Computed values

1. cerium uranium oxide CeU$_{2}$O$_{7}$ (Imm2): r²SCAN+U volumetric mass density 9.63 g/cm³, energy relative to competing phases 162 meV atom⁻¹
2. rutile WO$_{2}$, spin-unpolarized: GGA-PBE volumetric mass density 10.63 g/cm³, cohesive energy E$_{c}$ 6.73 eV per atom, DOS(E$_{F}$) 0.28 per eV per atom [expt.: WO2 (P21/c): density 10.8 g/cm³; WO2 (monoclinic, P21/c): cohesive energy 6.6854 eV per atom (0 K)]
3. intermetallic TiTaOs$_{2}$ (Fm$\bar{3}$m): GGA-PBE volumetric mass density 16.29 g/cm³, energy relative to competing phases 2 meV atom⁻¹, cohesive energy E$_{c}$ 8.04 eV per atom, DOS(E$_{F}$) 0.81 per eV per atom
4. NbSe2I2 (C2/m): r²SCAN+rVV10 volumetric mass density 5.54 g/cm³, energy relative to competing phases -27 meV atom⁻¹, cohesive energy E$_{c}$ 3.69 eV per atom
5. Au$_{5}$S$_{2}$Br (Imma): r²SCAN+rVV10 volumetric mass density 8.89 g/cm³, energy relative to competing phases 87 meV atom⁻¹, cohesive energy E$_{c}$ 3.32 eV per atom
6. manganese chloride Mn$_{5}$Cl$_{8}$ (P$\bar{3}$m1): r²SCAN+U+rVV10 volumetric mass density 3.12 g/cm³, energy relative to competing phases 75 meV atom⁻¹
7. CoCrVO7 (P-1): r²SCAN+U volumetric mass density 3.35 g/cm³, energy relative to competing phases 88 meV atom⁻¹
8. Bi$_{2}$Ge$_{7}$Te$_{10}$ (R3m): r²SCAN+rVV10 volumetric mass density 6.64 g/cm³, energy relative to competing phases 46 meV atom⁻¹, cohesive energy E$_{c}$ 3.16 eV per atom